First-principles data

* O7 S1 Te2 [Pmn2_1], scheme: MBD, parts: layers: HSE06+MBD (on r2SCAN+rVV10's structures) interlayer binding energy at the HSE06+MBD level 38.8 meV Å⁻²